Calculated properties

chalcopyrite ZnSnAs2 [I-42d] by DFT (LDA) → theoretical bandgap 0.00 eV [measured: band gap = 0.73 eV (chalcopyrite, 300 K)]
trigonal Zr2TiTaS8 [P-3m1] by r2SCAN+D3(BJ) → near-Fermi-level density of states (DOS, window half-width ≈ 0.4 eV) 0.305 states/eV per atom